DFT results

Compound  Theory  Remark  Result
HgIn(011̄2)/ZrRu(100) interface  r2SCAN+rVV10  -  interfacial work of separation 3.10 J m-2; shortest film–substrate distance 2.73 Å; V_CPD -0.04 eV
Ba₂ZnAs₂(010)/AlInP₂(100) [zincblende (110)] interface  r2SCAN+rVV10  -  interfacial work of separation 0.66 J m-2; shortest film–substrate distance 2.86 Å; interface dipole -2.16 eV
Bi₂Te₂Se(0001)/TiS₂(0001) interface  r2SCAN+rVV10  -  interfacial work of separation 0.26 J m-2; shortest film–substrate distance 3.42 Å; interface dipole -0.49 eV
Rh(111)/Th(111) interface  r2SCAN+rVV10  -  interfacial work of separation 4.98 J m-2; shortest film–substrate distance 2.47 Å; V_CPD 1.61 eV
Sb(0001)/Fe2P-type Pd₂Si(0001)  r2SCAN+rVV10  -  interfacial work of separation 1.21 J m-2; work of adhesion (capped at twice the metal surface energy) 0.60 J m-2; equilibrium wetting angle θeq 0 deg; interface distance d_int 2.21 Å
Pbcn W2C(010) on P4/mmm CoPt(101)  r2SCAN+rVV10  -  interfacial work of separation 4.72 J m-2; shortest film–substrate distance 1.99 Å; V_CPD -0.33 eV
Cu(001)/sinoite-type Si₂N₂O(110)  r2SCAN+rVV10  this method failed its lab check  interfacial work of separation 1.71 J m-2; work of adhesion (capped at twice the metal surface energy) 1.71 J m-2; equilibrium wetting angle θeq 99 deg
Ba₃TiS₅(001)/ScNiBi(100) interface  r2SCAN+rVV10  -  interfacial work of separation 1.12 J m-2; shortest film–substrate distance 2.11 Å; interface dipole -2.51 eV
InSe(0001) (P6₃/mmc)/Al₂TiO₅(010) interface  r2SCAN+rVV10  -  interfacial work of separation 0.30 J m-2; shortest film–substrate distance 3.11 Å; interface dipole 0.04 eV
TaB₂(101̄1)/Ag₃AsSe₃(112̄0) interface  r2SCAN+rVV10  this method failed a lab check: work of separation  interfacial work of separation 1.30 J m-2
GaO₂H(100)/CdZnTe₂(001) [zincblende (100)] interface  r2SCAN+rVV10  -  interfacial work of separation 0.46 J m-2; shortest film–substrate distance 2.13 Å; interface dipole -0.61 eV
MgO(100)/InP(100) interface  r2SCAN+rVV10  -  interfacial work of separation 0.69 J m-2; shortest film–substrate distance 2.28 Å; interface dipole -1.21 eV